HSE06 with spin-orbit coupling where it matters, averaged at 300 K, over all directions gives chalcopyrite SnMgP2 an average hole effective mass (HSE06) of 0.62 m₀.